First-principles data

K₈I₃Br₄Cl in R3̄m by r2SCAN+SOC → hole-band spin splitting 0.00 meV, α (VB spin splitting) 0.00 eV Å, spin splitting of the conduction band 0.00 meV, conduction-band spin-splitting coefficient α 0.00 eV Å
AmCl₅ in P1̄ by r2SCAN+rVV10 → d_NN(Cl–Cl) 2.04 Å, NN Am–Cl separation 2.73 Å
Ti₄Cu₂N in Fd3̄m by DFT-r2SCAN → net magnetization 0.33 μ_B/atom
KSrP in Pnma by r2SCAN+rVV10 → ΔE_f -0.90 eV per atom